r²SCAN run on tetragonal Cu1 Rh2 Ti1 (space group P4_2/mmc), (1 1 1) facet finished: surface energy = 2.4 J/m2
r²SCAN run on body-centered tetragonal zinc(II) oxide, (1 0 0) facet finished: surface energy = 0.8 J/m2